DFT results

formula & symmetry & theory & result \\
\hline
PbCu₅MgCa₆P₅ & P-62m, No. 189 & r2SCANh & mass density 4.36 g/cm3; formation energy ΔE_cp relative to the most competing phases 84 meV per atom \\
titanium tantalum tin carbide Ti₆Ta₃Sn₄C₆ & R-3m, No. 166 & r2SCAN meta-GGA & mass density 8.54 g/cm3; formation energy ΔE_cp relative to the most competing phases 8 meV per atom; cohesive energy of the solid 6.58 eV atom⁻¹; N(E_F) 0.35 per eV per atom \\
zirconium titanium carbide ZrTi₂C₃ & P-3m1, No. 164 & r2SCAN+rVV10 & mass density 5.57 g/cm3; formation energy ΔE_cp relative to the most competing phases 61 meV per atom; cohesive energy of the solid 7.45 eV atom⁻¹; N(E_F) 0.14 per eV per atom \\
thallium indium aluminum sulfide TlIn₂AlS₄ & C2/c, No. 15 & r2SCAN meta-GGA & mass density 4.50 g/cm3; formation energy ΔE_cp relative to the most competing phases 65 meV per atom; cohesive energy of the solid 3.60 eV atom⁻¹ \\